Simulation summary

[transition-state theory on rev-vdW-DF2//r2SCAN+rVV10 (no better than guessing on published processes)] bare W(110) versus amorphous Si3N4 with 4.3 NH2 and 4.3 NH per nm², initial uptake of tetrakis(ethylmethylamido)hafnium after the inhibitor bis(dimethylamino)dimethylsilane (100 Pa; a layer with a one-molecule gap in each cell wherever it stays), precursor at 10 Pa (remark: this method missed its lab check on sticking probabilities; first steps on ideal surfaces, not a film's selectivity; one patch of a glass that a learned potential made; the slab has a lower form; this approach missed its lab check on selectivity): log10 uptake rate on W(110) minus log10 uptake rate on Si3N4 at 150 °C = 2.2, log10 uptake rate on W(110) minus log10 uptake rate on Si3N4 at 250 °C = 3.5, log10 uptake rate on W(110) minus log10 uptake rate on Si3N4 at 350 °C = 4.3